Compound & Symmetry & System & Method & Result \\
\hline
Sc₃S₄ & I4/mmm, #139 & - & r2SCAN & shear modulus of elasticity 60 GPa; modulus of elasticity in tension 148 GPa \\
Ti₂NiB₂ & P4/mbm, #127 & - & r2SCAN & net spin moment 0.0 μB/atom \\
ZnIn2SeS3 & P1 & - & r²SCAN+rVV10 & ρ_calc 4.56 g/cm3; decomposition energy (negative if stable) 25 meV/atom; atomisation energy per atom 3.49 eV/atom \\
HfTi₂N(021) surface & Cmmm, #65 & - & r2SCAN & work function φ 3.5 eV \\
YMgAl & P6̄2m, #189 & - & r2SCAN & bulk modulus K 60 GPa \\
WMn₃B₄(012) surface & Pm, #6 & - & RPBE & adsorption energy of atomic hydrogen at the GGA-RPBE level -0.416 eV; E_ads of CO (RPBE) -1.36 eV; difference in adsorption energy (H minus CO) calculated with the RPBE functional 0.95 eV \\
Nb2CuSi2 & P4/mbm & (210) surface & r2SCAN & work function φ 3.9 eV \\
CuZn3InS5 & P1 & - & HSE06 & computed band gap 2.1 eV \\
CuMgInTe3 & C2221 & - & HSE06 & computed direct band gap 1.50 eV \\
HfTaSe(001) surface & P4/nmm, #129 & - & r2SCAN & r2SCAN-calculated hydrogen adsorption energy ΔE_H 0.658 eV \\
Ni₂Cu & I4/mmm, #139 & - & r2SCAN & shear modulus of elasticity 87 GPa; modulus of elasticity in tension 227 GPa \\
CaLa₂Se₄(211) surface & I4̄2d, #122 & - & r²SCAN+rVV10 & γ_surf 0.8 J/m^2 \\
GaSiO₃(100) surface & C2/c, #15 & against: Si & r²SCAN+rVV10 & IE (semilocal DFT) 5.62 eV; semilocal EA 2.13 eV \\
LaLuO2 & R-3m & - & r2SCAN & V/N 15 Å3/atom \\
NiRhGe₂ & Pmc2₁, #26 & - & r2SCAN & net spin moment 0.0 μB/atom \\
BaSnO₂ & P2₁/c, #14 & - & DD-r²SCANH with spin-orbit coupling & DD-r2SCANH minimum direct gap minus fundamental gap 0.02 eV \\
Y₂Hf₂N₃ & R3̄m, #166 & - & r2SCAN & weighted surface energy of the Wulff shape 1.19 J/m^2; flatness of the equilibrium crystal shape 1.23; Wulff shape elongation 1; ΔE_f (5 nm particle) -1.451 eV/atom \\
Ba₈Ta₇MoO₁₆N₈ & P4mm, #99 & - & r2SCAN & V/N 14 Å3/atom \\
AgCu₂AsS₄ & I4̄2m, #121 & - & r2SCAN & V/N 19 Å3/atom \\
Ta₃W₄ & I4/mmm, #139 & slab: large & RPBE & adsorption energy of atomic oxygen at the GGA-RPBE level -1.95 eV \\
Ba7In3O2 & I4/mmm & - & r2SCAN & ρ_calc 5.11 g/cm3; decomposition energy (negative if stable) 59 meV/atom; atomisation energy per atom 3.47 eV/atom; DOS at E_F 0.50 per eV per atom \\
AgInCr₄S₈ thiospinel & - & - & r2SCAN & Wulff shape elongation 1; flatness of the equilibrium crystal shape 1; percentage area of the main crystallographic form in the equilibrium habit 58 %; weighted surface energy of the Wulff shape 0.675 J/m^2; ΔE_f (5 nm particle) -0.846 eV/atom; sphericity of the Wulff shape 0.91 \\
TiW₂O₈ & C2/m, #12 & - & G0W0@r²SCAN (with r²SCAN's spin-orbit coupling added) & computed smallest direct gap from G0W0 with spin-orbit coupling 4.08 eV; computed difference between the direct and fundamental band gaps (G0W0+SOC) 0.05 eV \\
Ba3HfTa4O15 & P4/mbm & - & r2SCAN & shear modulus of elasticity 96 GPa; modulus of elasticity in tension 244 GPa \\